Simulation summary

| Crystal | Symmetry | Case | observed | Functional | Remark | Result |
|---|---|---|---|---|---|---|
| tetragonal CdLaZnIn2 | I4mm | - | - | r2SCAN meta-GGA | - | density 7.472 g/cm³; mean distance to the nearest neighbour 2.804 Å; lattice constant a 4.519 Å; lattice constant c 11.89 Å; mean distance from the Cd site to its first shell of neighbours 2.540 Å |
| RbNaZnO2 | C2/m | - | - | r2SCAN meta-GGA | - | density 4.347 g/cm³; mean distance to the nearest neighbour 2.199 Å; lattice constant a 12.18 Å; lattice constant b 3.520 Å; lattice constant c 8.829 Å; β of the conventional cell 123.8 ° |
| Na2MgC2O6 | R-3m | - | Na2MgC2O6 (R-3): density = 2.729 g/cm³ (288 K) | HSE06 hybrid DFT | - | density 2.682 g/cm³; mean distance to the nearest neighbour 1.594 Å; lattice constant a 4.992 Å; lattice constant c 16.38 Å; mean distance from the Na site to its 16 nearest neighbours 2.843 Å |
| inverse perovskite Sr3NSb | - | -1% (001) biaxial strain | - | r2SCAN meta-GGA | - | density 4.800 g/cm³; mean distance to the nearest neighbour 2.792 Å; shortest distance from Sb to its first shell of neighbours 3.636 Å; longest distance from Sb to its first shell of neighbours 3.662 Å; strain normal to the (001) plane 0.388 % |
| Ca3P2 | P-3m1 | - | Ca3P2 (tetragonal): density = 2.51 g/cm³ (288 K) | DFT (PBEsol) | - | density 2.397 g/cm³; mean distance to the nearest neighbour 2.860 Å; lattice constant a 4.700 Å; lattice constant c 6.596 Å; mean distance from the P site to its 8 nearest neighbours 3.033 Å |
| MgRh2PdB | P4/mmm | - | - | r2SCAN meta-GGA | - | density 8.386 g/cm³; mean distance to the nearest neighbour 2.215 Å; lattice constant a 4.082 Å; lattice constant c 4.128 Å; mean distance from the Pd site to its 2 nearest neighbours 2.064 Å |
| tetragonal WMnIrRh | I-4m2 | - | - | r2SCAN meta-GGA | not the ground state | density 15.51 g/cm³; mean distance to the nearest neighbour 2.697 Å; lattice constant a 3.940 Å; lattice constant c 7.365 Å; mean distance from the Mn site to its 12 nearest neighbours 2.726 Å |
| cubic CuO | F-43m | ε_[110] = +1.2%, uniaxial | unstrained CuO (tenorite, C2/c): density = 6.5 g/cm³ (mineral specific gravity) | r2SCAN meta-GGA | - | density 5.936 g/cm³; mean distance to the nearest neighbour 1.933 Å; shortest distance from Cu to its first shell of neighbours 1.933 Å; longest distance from Cu to its first shell of neighbours 1.934 Å; mean transverse strain -0.548 % |
| monoclinic BaSrCa2Au4Zn4 | C2/m | - | - | DFT (PBEsol) | - | density 8.098 g/cm³; mean distance to the nearest neighbour 2.826 Å; lattice constant a 17.42 Å; lattice constant b 4.530 Å; lattice constant c 7.888 Å; β of the conventional cell 116.8 ° |
| MgSiAs2 | Cm | - | - | r2SCAN meta-GGA | - | density 3.571 g/cm³; mean distance to the nearest neighbour 2.388 Å; lattice constant a 13.24 Å; lattice constant b 3.947 Å; lattice constant c 7.267 Å; β of the conventional cell 98.00 ° |
| hexagonal YNi2Al | P6_3/mmc | - | - | r2SCAN meta-GGA | - | density 5.863 g/cm³; mean distance to the nearest neighbour 2.516 Å; lattice constant a 4.121 Å; lattice constant c 8.986 Å; mean distance from the Y site to its 8 nearest neighbours 2.897 Å |
| cubic ordered LiMg0.5Cd0.5 | Fm-3m | - | - | r2SCAN meta-GGA | - | density 3.385 g/cm³; mean distance to the nearest neighbour 2.884 Å; lattice constant a 6.661 Å; mean distance from the Cd site to its 8 nearest neighbours 2.884 Å |